Calculated properties

- ordered Mg0.5Cd0.25Zn0.25O [P3m1, trigonal], +2.4% biaxial strain in the (0001) plane: rSCAN reciprocal of the direction-averaged inverse hole effective mass 1.078 m_e
- ZnTe [F-43m, cubic], +3.6% shear strain between [110] and [001]: r2SCAN reciprocal of the direction-averaged inverse hole effective mass 0.244 m_e, total energy per atom referenced to zero strain 3.892 meV/atom, σ_shear 1.208 GPa; vs measured: unstrained ZnTe (zinc blende, F-43m): hole mass 0.6 m_e (single value)
- RbAu2PSe4 [I222, orthorhombic], +2.25% biaxial strain in the (001) plane: rev-vdW-DF2 reciprocal of the direction-averaged inverse hole effective mass 0.799 m_e
- YbNbO4 [I41/amd, tetragonal]: PBEsol (remark: 4f levels left out) reciprocal of the direction-averaged inverse hole effective mass 1.389 m_e, isotropic shear modulus μ (Hill approximation) 39.26 GPa, Young's modulus (Voigt–Reuss–Hill average) 108.2 GPa, elastic tensor component C11 252.8 GPa, elastic tensor component C12 86.94 GPa
- K2NaSnOF5 [I4mm, tetragonal]: PBEsol reciprocal of the direction-averaged inverse hole effective mass 2.736 m_e
- BiNbO4 [Cmc21], +2% uniaxial strain along [010], other dimensions held: LAK reciprocal of the direction-averaged inverse hole effective mass 1.523 m_e
- SF6 [Im-3m, cubic], at 6 GPa: MN15-L (remark: doubtful) reciprocal of the direction-averaged inverse hole effective mass 4.700 m_e
- NaInHfF6 [P312, trigonal], +3% biaxial strain in the (10-10) plane, other dimensions held: BLYP reciprocal of the direction-averaged inverse hole effective mass 1.637 m_e, total energy per atom referenced to zero strain 4.705 meV/atom, half-trace of the in-plane stress tensor (compression negative) 1.152 GPa
- Sr3Sc2O6 [I4/mmm], +2.25% shear strain between [100] and [001]: r2SCAN reciprocal of the direction-averaged inverse hole effective mass 1.300 m_e, total energy per atom referenced to zero strain 1.192 meV/atom, σ_shear 1.120 GPa
- AgC2N3 [Cmcm, orthorhombic], -1% uniaxial strain along [001]: PBEsol (remark: doubtful) reciprocal of the direction-averaged inverse hole effective mass 1.165 m_e
- Rb2CdSiTe4 [I-42m]: r2SCAN reciprocal of the direction-averaged inverse hole effective mass 0.636 m_e, isotropic shear modulus μ (Hill approximation) 9.81 GPa, Young's modulus (Voigt–Reuss–Hill average) 24.96 GPa, elastic tensor component C11 29.95 GPa, elastic tensor component C12 11.19 GPa
- C2H8Cl2N4O2Zn [P-1, triclinic]: rVV10 reciprocal of the direction-averaged inverse hole effective mass 4.909 m_e
- ordered KCd0.5Zn0.5F3 [Fm-3m, cubic]: r2SCAN (remark: doubtful) reciprocal of the direction-averaged inverse hole effective mass 1.077 m_e
- Ag3NbSe2Te2 [Fmm2, orthorhombic], on the lattice of K3NbSe2Te2: TM reciprocal of the direction-averaged inverse hole effective mass 0.761 m_e
- C14H10 [P21], at 2 GPa: non-SCC DFTB+LJ (tight binding) (remark: doubtful) reciprocal of the direction-averaged inverse hole effective mass 5.557 m_e
- GeS2 [P42/nmc, tetragonal], at 4 GPa: LDA reciprocal of the direction-averaged inverse hole effective mass 1.117 m_e